Simulation summary

CaIn₆Ga [P4/mmm], neutral calcium on the gallium site, 32 atoms per supercell, pure elements as reference / DFT (r2SCAN) / formation energy -1.59 eV